Simulation summary

DFT (r2SCAN) gives PdPO5H (space group P-1) a H–O nearest-neighbor distance of 0.99 Å, a P–O nearest-neighbor distance of 1.53 Å and a Pd–O nearest-neighbor distance of 1.98 Å. r2SCAN+rVV10 gives sodium yttrium plutonium selenide (Na4Y3PuSe8) (space group R-3m) an Y–Se nearest-neighbor distance of 2.87 Å, a Pu–Se nearest-neighbor distance of 2.91 Å and a Na–Se nearest-neighbor distance of 2.98 Å. r2SCAN+rVV10 predicts that praseodymium cobalt bromide (Pr4CoBr5) (space group C2/m) has a Pr–Co nearest-neighbor distance of 2.76 Å and a Pr–Br nearest-neighbor distance of 3.01 Å. DFT (r2SCAN) gives Li2SiOS2 (space group Cmc21) a Si–O nearest-neighbor distance of 1.65 Å, a Si–S nearest-neighbor distance of 2.09 Å and a Li–S nearest-neighbor distance of 2.48 Å. r2SCAN+rVV10 gives BiTlP2Se6 (space group P21/c) a P–Se nearest-neighbor distance of 2.16 Å, a Bi–Se nearest-neighbor distance of 2.89 Å and a Tl–Se nearest-neighbor distance of 3.26 Å. r2SCAN+U predicts that Mn3Cr3O8 (space group C2/m) has a Mn–O nearest-neighbor distance of 1.96 Å and a Cr–O nearest-neighbor distance of 1.98 Å. DFT (r2SCAN) gives β-SnNa a closest Sn–Sn contact distance of 2.99 Å and a Na–Sn nearest-neighbor distance of 3.33 Å. r2SCAN+rVV10 predicts that chromium tin selenide (CrSnSe3) (space group R-3) has a Sn–Se nearest-neighbor distance of 2.57 Å and a Cr–Se nearest-neighbor distance of 2.58 Å. DFT (r2SCAN) predicts that AmGaTeO6 (space group P-31c) has a Te–O nearest-neighbor distance of 1.93 Å, a Ga–O nearest-neighbor distance of 1.98 Å and an Am–O nearest-neighbor distance of 2.39 Å. r2SCAN+U predicts that cesium thallium uranium bromide (Cs2TlUBr6) (space group Pmmn) has a U–Br nearest-neighbor distance of 2.89 Å, a Tl–Br nearest-neighbor distance of 3.24 Å and a Cs–Br nearest-neighbor distance of 3.69 Å. DFT (r2SCAN) predicts that Sr6Sn2O (space group P21/c) has a Sr–O nearest-neighbor distance of 2.59 Å and a Sr–Sn nearest-neighbor distance of 3.40 Å. DFT (r2SCAN) predicts that the Sr-Rh-Sn compound SrRhSn3 (space group I4mm) has a Rh–Sn nearest-neighbor distance of 2.55 Å and a Sr–Sn nearest-neighbor distance of 3.50 Å. DFT (r2SCAN) gives iridium zinc germanide (IrZnGe) (space group P4/nmm) a Zn–Ge nearest-neighbor distance of 2.45 Å and an Ir–Ge nearest-neighbor distance of 2.55 Å. DFT (r2SCAN) gives BiBaBS4 (space group P21/m) a B–S nearest-neighbor distance of 1.92 Å, a Bi–S nearest-neighbor distance of 2.69 Å and a Ba–S nearest-neighbor distance of 3.19 Å. r2SCAN+rVV10 gives RuIBr2 (space group Amm2) a Ru–Br nearest-neighbor distance of 2.48 Å and a Ru–I nearest-neighbor distance of 2.62 Å. DFT (r2SCAN) predicts that Cm2RuH6 (space group Fm-3m) has a Ru–H nearest-neighbor distance of 1.74 Å and a shortest Cm–H bond length of 2.57 Å. r2SCAN+rVV10 gives C28H22CuN8O6 (space group P-1) a Cu–O nearest-neighbor distance of 1.93 Å. DFT (r2SCAN) predicts that lanthanum zirconium silicide (LaZr2Si4) (space group Immm) has a closest Si–Si contact distance of 2.42 Å, a Zr–Si nearest-neighbor distance of 2.69 Å and a La–Si nearest-neighbor distance of 3.07 Å. DFT (r2SCAN) predicts that the Ba-Pt-In-Sn compound Ba2Pt4InSn3 (space group P-4m2) has a Pt–Sn nearest-neighbor distance of 2.70 Å, a Pt–In nearest-neighbor distance of 2.75 Å and a Ba–Pt nearest-neighbor distance of 3.54 Å. r2SCAN+rVV10 predicts that cesium holmium antimonide (Cs3HoSb2) (space group Ibam) has a Ho–Sb nearest-neighbor distance of 3.02 Å and a Cs–Sb nearest-neighbor distance of 3.80 Å. DFT (r2SCAN) predicts that Nb12In3Si (space group Pmmm) has a closest Nb–Nb contact distance of 2.50 Å, a Nb–Si nearest-neighbor distance of 2.81 Å and a Nb–In nearest-neighbor distance of 2.94 Å. DFT (r2SCAN) gives Ni4Sr2SbAs3 (space group P-4m2) a Ni–As nearest-neighbor distance of 2.43 Å, a Ni–Sb nearest-neighbor distance of 2.50 Å and a Sr–Ni nearest-neighbor distance of 3.17 Å. DFT (r2SCAN) gives the Mg-Mn-Sn compound MgMnSn (space group Pnma) a Mn–Sn nearest-neighbor distance of 2.75 Å and a Mg–Sn nearest-neighbor distance of 2.95 Å. DFT (r2SCAN) gives scandium gallium germanide (Sc2GaGe2) (space group P4/mbm) a closest Ge–Ge contact distance of 2.47 Å, a Ga–Ge nearest-neighbor distance of 2.68 Å and a Sc–Ge nearest-neighbor distance of 2.73 Å.